First-principles data

RPBE//rev-vdW-DF2 predicts that the step in which adsorbed MoCl5 and adsorbed SiI3 react to give adsorbed MoCl4 and adsorbed SiClI3 on Si-terminated Mo5Si3(110) (remark: the saddle has no imaginary mode on a rigid slab; further bonds break past the saddle) has a barrier height from the separately adsorbed reactants of 0.72 eV.
r²SCAN+rVV10//rev-vdW-DF2 predicts that the step in which adsorbed AlCl2 and adsorbed NiCl2 react to give adsorbed AlCl3 and adsorbed NiCl on Al-terminated NiAl(100) (remark: the same calculation in rev-vdW-DF2 missed its lab check; the saddle has no imaginary mode on a rigid slab; the saddle is only one stage's, and another may be higher; DFT didn't follow the whole path) has a barrier height from the separately adsorbed reactants of 0.26 eV.